formula	space group	case	method	remark	result
fluorinated bixbyite In2O3(111), with 3.4 F per nm²	-	ligand transfer F* + Al(CH3)3 → CH3* + AlF(CH3)2, which hands CH3 to a top In atom (originally bonded to 3 O and 3 F; already with 2 CH3 in place of as many F; already 2.7 Å from its original site), 1.78 nm² cell	r2SCAN+rVV10	not checked against measurements; the reagent may bind far more strongly at the surface's O	adsorption energy of the unreacted molecule (negative = exothermic) -1.94 eV
the reaction Ni(CH2CHCH2)2* → Ni(CH2CHCH2)* + CH2CHCH2* on Ni-terminated δ-Ni2Si(100) (axes b < a < c) precovered with 22.9 Ni per nm²	-	1.05 nm² cell	r2SCAN+rVV10//rev-vdW-DF2	the same calculation in rev-vdW-DF2 missed its lab check on clean surfaces' barriers; may include the slab's own magnetism; no saddle, as the path falls straight to the products	E_max(proposed path) − E(gas-phase reactant) -3.69 eV
α-cristobalite SiO2(101) with 4.9 single silanols per nm²	-	reaction O-H* + Si3H8 → O-SiH2(SiH3)* + SiH4 (first ligand exchange), 1.63 nm² cell	r2SCAN+rVV10	-	Si–O interatomic distance for the new bond in the product structure 1.65 angstrom
intermediate (IM) on the aqueous-phase pathway for Ti–O bond breaking by HF in the Ti(OH)3-OTi(OH)3 cluster model of TiO2	-	6 further explicit waters, etchant at 1 mol/L, a path on which the metal first binds the new group; at this point: with the bond whole and a new group other than water on the metal	ωB97M-V/SMD//B3LYP-D4	-	Wiberg bond order between the central Ti and the leaving O 0.93; IAO charge on the central Ti atom 1.52 e; IAO-derived partial atomic charge on the O being displaced -0.72 e; Ti–F Wiberg index for the newly created bond 0.64
ZnO (zinc oxide)	-	complex formed by Al substituting for Zn and N substituting for O (AlZn–NO), in its lowest form at each charge	HSEsol	the pair may not be bound; not checked against measurements	lowest principal value of the defect elastic dipole, q = +1, Fermi energy at the valence-band maximum (expansion positive) -3.6 eV; intermediate principal value of the force dipole tensor (elastic dipole, positive for dilation of the crystal) in the +1 charge state, EF at the valence band top 0.9 eV; largest principal value of the elastic dipole tensor in charge state +1 with the Fermi level at the VBM (positive for lattice expansion) 1.1 eV
amorphous In-Ga-O with In:Ga = 1:2	-	Ga atom (neighbours O at 1.82, 1.84, 1.85 and 1.87 Å; nearest metal Ga at 3.01 Å; 2.05 Å from the defect) at an O vacancy (charge +2; the missing O was bonded to 1 In and 2 Ga; nearest metals Ga at 2.0 Å, Ga at 2.1 Å, In at 2.2 Å, Ga at 3.3 Å and Ga at 3.5 Å)	r2SCAN	not checked against measurements; a learned potential made the glass; without the cell's charged background, about 0.2 eV higher per unit of positive charge; with the core hole its sign may differ	Ga 1s binding energy shift in the initial-state approximation, relative to the Ga mean in the pristine film 0.41 eV; initial-state Ga 1s core-level shift (CLS) from the same atom's binding energy in the pristine structure 0.87 eV
surface reaction Al(CH3)2Cl(ads) → Al(CH3)2(ads) + Cl(ads) on Al/Ir-terminated IrAl(110) initially covered with CH3 at 7.8 per nm²	-	1.02 nm² cell	optB88-vdW//rev-vdW-DF2	the same calculation in rev-vdW-DF2 missed its lab check on clean surfaces' barriers; the surface itself rearranges; the layer rearranges into a higher form than its reference, and a lower one may exist; it binds differently on the clean surface; the clean surface's value is doubtful	change in transition-state energy from the clean surface, with both energies relative to the gas 3.08 eV
amorphous In-Zn-O with In:Zn = 1:5	-	O atom (neighbours Zn at 1.96 Å (which has 4 O), Zn at 2.01 Å (4 O), Zn at 2.06 Å (4 O), Zn at 2.08 Å (5 O)), defect-free, quenched sample 3, 1 eV broadening, energy scale calibrated to ZnO's measured peak	LAK with a full core hole on r2SCAN geometries	not checked against measurements; a learned potential made the glass	O K-edge XANES peak height (absolute cross section, peak 1 of 3) 1.27 Mb; σ_abs at O K-edge peak 2 of 3 0.74 Mb; peak absorption cross section σ_peak at the oxygen K edge (3rd peak out of 3) 0.46 Mb
HfSiO4	I41/amd	interstitial Ru (Ru_i) diffusion, path: the lowest for long-range travel along one line, charge +2	HSE06	a change of spin could lower the barrier; not checked against measurements	migration barrier Em 2.21 eV; activation volume for migration (positive when the barrier increases with pressure) 7.1 Å³
a Ge dangling bond (backed by two Ge and one Si) near the interface of SiO2 on relaxed Si0.25Ge0.75(001)	-	0.5 Å into the Si0.25Ge0.75 from interface 2, total charge 0, reaction: Ge• + HCl → Ge-Cl + H	HSE06	one path at one site in one model; a route with other bond changes is lower; not checked against measurements	forward activation energy 1.31 eV; barrier height for the reverse reaction 0.11 eV
diffusion of the interstitial C in bulk tetragonal MoSi2	-	-	rev-vdW-DF2	the same calculation in r2SCAN missed its lab check	migration activation energy 0.38 eV
single Co adatom on Mg-substituted Ta(110) (Mg in 1/4 of the top layer)	-	-	PBEsol	not checked against measurements; functionals disagree on its spin; the added element's arrangement is assumed	hopping diffusion barrier E_hop along the lowest-barrier direction 1.637 eV; energy barrier for the exchange mechanism with a surface atom 0.981 eV
reaction Ru(CH2CHCHCH2)(PhEt)(g) + 4 CH3OH(g) → Ru(s) + 6 C2H4(g) + 4 HCHO(g)	-	PhEt: ethylbenzene	CCSD(T) with measured sublimation enthalpies	-	ΔH_298K for the reaction 4.99 eV
β-Si3N4(0001) surface with 6.0 NH2/nm² and 6.0 NH/nm²	-	reaction N-H* + TiCp(NMe2)3 → N-Ti(C5H5)(NMe2)2* + HNMe2 (first ligand exchange), 1.50 nm² cell	RPBE//r2SCAN+rVV10	r2SCAN+rVV10 missed its lab check on barriers; includes a rearrangement after desorption	largest energy rise from any state to any later state along the reaction coordinate, including product desorption 2.99 eV
3C-SiC	-	Au substituting for C (AuC), charge +1, no free-carrier scattering, 1e20 defects/cm³	HSE06 (partly with r2SCAN force constants) + T-matrix and Boltzmann transport	the same calculation in r2SCAN missed its lab check on dopants that give free carriers; the defect's scattering is probably a little low; rough, as its electronic state depends on the k-points; the force constants are rough	200 K lattice thermal conductivity 165 W m⁻¹ K⁻¹; 400 K lattice thermal conductivity 126 W m⁻¹ K⁻¹; 600 K lattice thermal conductivity 101 W m⁻¹ K⁻¹
the aqueous cleavage of the Si-O bond of SiF3-OSi(OSiH3)3 (a cluster model of SiO2) by water (helped by H3PO4)	-	3 further explicit waters, etchant at 1 mol/L, associative path	ωB97M-V/SMD//B3LYP-D4	this method missed its lab check	G(reactant complex) − G(separated reactants) at 25 °C 18.3 kJ mol⁻¹; Gibbs energy change from the separated reactants to the first intermediate (adduct) at 25 °C 4.3 kJ mol⁻¹; relative free energy of the second transition structure (H transfer) at 25 °C, with the sum of the isolated reactants set to zero 16.1 kJ mol⁻¹; Gibbs free energy of the second intermediate (adduct) relative to the separated reactants at 25 °C 0.5 kJ mol⁻¹; free energy of the Si–O bond-breaking transition state TS4 relative to the isolated reactants at 25 °C 31.2 kJ mol⁻¹; ΔGPC relative to isolated reactants (T = 25 °C) 28.6 kJ mol⁻¹
alpha-Al2O3	R-3c	La on Al's site next to Y on Al's site, charge +2, spin 1, about C1 symmetry, nucleus: Al with 5 O at 1.78 to 2.01 Å, 2.28 Å from the atom with the most spin	HSE06	the isotropic part lacks core polarization	isotropic ²⁷Al HFCC -8.97 MHz; ²⁷Al anisotropic hyperfine constant b (A∥ = a + 2b) -0.19 MHz
gaseous SbCl3(NH3)	-	name: amminetrichloroantimony	G0W0@ωB97X-D3(BJ)//ωB97X-D3(BJ)	not checked against measurements	EB of occupied level 14 (numbered from the HOMO, degenerate levels grouped) 28.8 eV
Ta5N6	P63/mcm	Ir migration by the interstitial mechanism	PBEsol on r2SCAN geometries	not checked against measurements; may be a little too low, as the path may rely on the cell's periodic images	barrier to migration parallel to the (001) plane 3.13 eV; upper bound on the migration barrier for three-dimensional diffusion 4.25 eV; solution energy at the highest saddle point, relative to bulk Ir 8.73 eV
InP (F-43m) with Ca on 6.25% of the In sites (1.2×10²¹ cm⁻³)	-	periodic array of neutral dopants, at the undoped r2SCAN+rVV10 lattice, site symmetry -43m	r2SCAN	not checked against measurements	average first-shell distance around calcium 2.722 angstrom; displacement Δr of Ca relative to the host lattice site 0.00 angstrom; avg. NN bond length of the replaced host atom (undoped) 2.549 angstrom
zinc-blende BAs	-	complex formed by C substituting for As and an interstitial H atom (C_As–H_i), charge 0, C3v symmetry, local vibrational mode: the 8th highest of 9, 2-fold degenerate, in a phonon gap	r2SCAN	-	fraction of the mode's kinetic energy localized on the defect's C atom 0.33; largest single-atom fractional contribution to the mode kinetic energy among the 3 B neighbors 1.70 Å away from the C of the defect 0.15; fraction of the mode's kinetic energy on a B atom 1.70 Å from the defect's C atom (2nd largest fraction among 3 such atoms) 0.15; fraction of the mode's kinetic energy on a B atom 1.70 Å from the defect's C atom (3rd largest fraction among 3 such atoms) 0.12; kinetic energy distribution (KED) fraction for one boron atom 1.42 Å from the defect's hydrogen 0.07; fraction of the mode's kinetic energy localized on the defect's H atom 0.03
polar Pca2₁ phase of HfO2 with 6.25 cat.% Mg and compensating vacancies on 3.12% of O sites	-	clamped to the polar phase's (111) plane at +2% biaxial strain, in its own lowest orientation, one quasi-random Hf30Mg2O62 cell	PBEsol	not checked against measurements	shortest axis of the pseudocubic unit cell 5.066 angstrom; pseudocubic lattice parameter bpc, with apc ≤ bpc ≤ cpc 5.107 angstrom; longest cell edge in the pseudocubic setting 5.205 angstrom
tris(silyl)amine on bare Ti(0001)	-	coverage 0.84 per nm², reacted: split into Si3NH3 (on Ti) and 6 × H (on Ti), 6 Si-H bonds opened	r2SCAN+rVV10	may include a change of the slab's magnetic state; the slab's magnetism is unchecked; the slab's magnetism is probably much exaggerated	dispersion component of the adsorption energy from the nonlocal correlation functional -0.69 eV
3C-SiC:Pb (F-43m, [Pb] = 3.0×10²¹ cm⁻³, 6.25% of C sites)	-	periodic array of neutral dopants, at the undoped r2SCAN lattice, no spin-orbit coupling	TASK on r2SCAN geometries	not checked against measurements; the doped cell is a semimetal; the valence band edge is ill-defined	calculated lowest in-gap impurity band centre, E − E_VBM 0.66 eV; calculated bottom of the lowest dopant-induced band in the gap, with respect to the VBM 0.42 eV; calculated E_top − E_VBM of the lowest in-gap impurity band 1.21 eV; filling of the lowest impurity band in the gap 100 %; Pb site-projected fraction of the lowest impurity band in the gap 34 %; percentage of the lowest in-gap impurity band on the neighbors of Pb 23 %
GaAlSb2 (gallium aluminum antimonide)	P-4m2	Cr substituting for Ga (CrGa), an ordered alloy	HSE06	this method missed its lab check on levels	ZPL (e⁻ capture at q = 0) 0.73 eV; Franck-Condon shift dFC for capture of an electron by a center of charge 0 0.15 eV; avg. phonon energy (e⁻ capture at q = 0) 20 meV; lower-bound Huang-Rhys factor for capture of an electron by the defect with charge 0 7.9; classical electron capture barrier for charge state 0 0.54 eV; free-to-bound emission peak (radiative electron capture, initial q = 0) 0.58 eV
bare monoclinic HfO2(-111)	-	F atom (bonded to C; one of 3 alike) of intact adsorbed CF3COOH, coverage 0.76 per nm²	r2SCAN on r2SCAN+rVV10 geometries	at best metastable, as a reacted form is lower; a bond of the surface opens	Q_Bader of F (ground state) -0.66 e; Bader atomic charge q(F) in the core-hole final state, hole charge counted 0.07 e; screening electrons gained by the adsorbate with the core hole (Bader count, which overstates charge transfer) 0.15
wurtzite GaN	P63mc	Mn on Ga's site next to interstitial F, charge +1, spin 1, about Cs symmetry, nucleus: Ga with 4 N at 1.92 to 1.97 Å, 3.22 Å from the atom with the most spin, mean of 2 alike	r2SCAN on HSE06 geometries	may be spin-contaminated; the isotropic part lacks core polarization; in a test radical the isotropic part was over 25% off the all-electron value	⁶⁹Ga isotropic hyperfine coupling 30.1 MHz; ⁶⁹Ga anisotropic hyperfine parameter b (A∥ = a + 2b) 0.95 MHz
one In adatom at the A step of Cu(111), the step with a square microfacet	-	-	transition-state theory on r2SCAN+rVV10	this method missed its lab check on barriers; only a scale, as the barrier is under 3 kT	edge-diffusion jump rate per path along the base of the step at 400 °C 1.2e+11 s⁻¹
bare Ni(111) surface	-	ordered monolayer of the phosphonic acid C11H26NO3P (R-PO(OH)2 → RPO3H* + ½ H2, R = 11-aminoundecyl), 3.85 molecules per nm², 1 per cell	rev-vdW-DF2	this kind of calculation missed its lab check	film thickness from the topmost atom of the uncoated substrate to the topmost atom of the monolayer, ignoring hydrogen 13.1 angstrom
beta-Ga2O3	-	complex formed by In substituting for Ga and a Ga vacancy defect (InGa–VGa), charge -2, spin 1/2, on the Ga site with 4 O at a mean 1.84 Å and the Ga site with 6 O at a mean 2.00 Å, about Cs symmetry, nucleus: Ga with 6 O at 1.91 to 2.11 Å, 1.97 Å from the atom with the most spin, mean of 2 alike	HSE06	the isotropic part lacks core polarization	⁶⁹Ga isotropic hyperfine coupling -85.1 MHz; ⁶⁹Ga anisotropic hyperfine parameter b (A∥ = a + 2b) -0.67 MHz
InN in the P63mc structure containing 4.5×10²⁰ sulfur impurities per cubic centimeter on 1.39% of the nitrogen lattice positions	-	periodic array of neutral dopants, at the undoped r2SCAN lattice	r2SCAN	the same calculation in HSE06 missed its lab check	spin-orbit correction to the optical effective mass m*_opt in a rigid-band model of the pristine host at equal electron density 0.0 %
Ge	Fd-3m	ordered alloy with Sb on 1 of 16 Ge sites, neutral Ge15Sb cell of symmetry R3m, in tension along [111], other stresses relaxed	RPBE	-	true axial stress σt under 1% tensile strain 0.64 GPa; true axial stress σt under 2.5% tensile strain 1.85 GPa; true axial stress σt under 5% tensile strain 3.94 GPa; true axial stress σt under 7.5% tensile strain 5.68 GPa; true axial stress σt under 10% tensile strain 7.41 GPa; true axial stress σt under 12.5% tensile strain 8.17 GPa